{"compound": "ordered Cd0.5Hg0.25Zn0.25S", "space_group": "Pmm2", "system": "neutral cadmium monovacancy, 32-atom supercell, referenced to the pure elements", "method": "HSE06", "remark": "doubtful: it includes the strain energy of another functional's geometry", "formation energy [eV]": 4.9}
{"compound": "MgPb3S4", "space_group": "R-3m", "method": "r²SCAN", "lattice constant a [Å]": 4.069, "c-axis lattice parameter [Å]": 40.72, "ρ_calc [g/cc]": 6.605, "average nearest-neighbour interatomic distance [Å]": 2.864, "shortest interatomic contact [Å]": 2.716}
{"compound": "(11-20)-oriented HfNbWC3 surface", "space_group": "P3m1", "system": "9.5-Å-thick slab", "method": "r²SCAN", "E_vac − EF [eV]": 3.7}
{"compound": "ordered Li0.5Na0.5PbBr2Cl", "space_group": "P1", "method": "PET-OMat-S+D3(BJ) (machine-learned potential)", "polycrystalline transverse sound velocity [km/s]": 1.239, "θD from elastic constants [K]": 134.7}